Formula	Case	Functional	Result
gaseous TiCpH	name: (cyclopentadienyl)hydridotitanium	ωB97M-V//ωB97X-D3(BJ)	Ti 3d AO contribution to the ionized MO (vertical ionization) 60 %; Ti 4s AO contribution to the ionized MO (vertical ionization) 28 %; H 1s AO contribution to the ionized MO (vertical ionization) 8 %; root-mean-square (RMS) radius of the orbital from which the electron is removed in vertical ionization 1.5 Å
gaseous TiCl(OMe)2	name: chlorodimethoxotitanium	ωB97M-V//ωB97X-D3(BJ)	Ti 3d AO contribution to the ionized MO (vertical ionization) 78 %; Ti 4s AO contribution to the ionized MO (vertical ionization) 14 %; weight of the vertical-ionisation hole orbital outside the span of the occupied free-atom shells 6 %; root-mean-square (RMS) radius of the orbital from which the electron is removed in vertical ionization 1.2 Å